Calculated properties

crystal	space group	case	method	remark	isotropic ⁷⁵As hyperfine coupling a [MHz]	axial ⁷⁵As hyperfine coupling b (A∥ = a + 2b) [MHz]
zinc-blende GaAs	#216	pair made of a C substitutional on As and an As monovacancy, charge -1, spin 1/2, about C1 symmetry, nucleus: As with 4 Ga at 2.44 to 2.51 Å, 2.48 Å from the atom with the most spin	PBEsol on HSE06 geometries	this charge is never the stable one; the isotropic part lacks core polarization; in a test radical the isotropic part was over 25% off the all-electron value	109	16.0